First-principles data

When Pt on Al's site in wurtzite AlN (P63mc) (charge -1, spin 1, about Cs symmetry, nucleus: Al with 4 N at 1.85 to 1.91 Å, 3.03 Å from the atom with the most spin) is calculated with PBEsol on HSE06 geometries (remark: the isotropic part lacks core polarization), the a_iso(²⁷Al) is -3.27 MHz and the ²⁷Al dipolar hyperfine coupling b (A_∥ = a_iso + 2b) is 0.47 MHz.
When Si3Ge (P-4m2) with Ga on 0.694% of the Si sites (2.5×10²⁰ cm⁻³) (ordered alloy, periodic array of neutral dopants, site beside 2 Si and 2 Ge, at the undoped r2SCAN lattice, site symmetry mm2, no spin-orbit coupling) is calculated with TASK on r2SCAN geometries (remark: the same calculation in HSE06 missed its lab check; another form is close in energy, and other methods may prefer it), the calculated change in E_g on adding as many holes to the undoped host in jellium is 0.006 eV, the optical effective mass of the undoped host with the same number of holes in a jellium background is 0.287 m₀ and the unscreened plasma energy of the undoped host at the same hole concentration with a jellium background is 1.10 eV.
When an interstitial H atom adjacent to a substitutional Mg atom (Hᵢ–Mg_C) in C (Fd3̄m) (spin-polarized, total moment 2 μB at charge state +1 and 1 μB at charge state 0) is calculated with HISS (remark: other motions may carry the capture; the carrier moves to other atoms on the way, and a lower barrier may exist; such barriers missed their lab check, and real ones can be far lower), the hole capture barrier from Marcus theory (initial charge state 0) is 1.58 eV.
We ran r2SCAN+rVV10 on an unsupported (111) nanosheet comprising 6 cationic layers of m-Hf₀.₅Zr₀.₅O₂ (P21/c) (alternate Hf and Zr planes, no passivation, 2 Y for Hf and 1 V_O per 49 Å² of cell area, dopants in the innermost layers) (remark: not checked against measurements) and found that its mean effective co-ordination number of yttrium is 6.3, its mean Y–ligand bond length is 2.264 Å, its average Bader effective charge of Y is 2.23 e, its shortest interatomic distance d(Y–Y) is 3.57 Å, its shortest Y–vacancy distance d(Y–V_O) is 1.98 Å and its average change in bond vectors far from the dopants is 0.06 Å.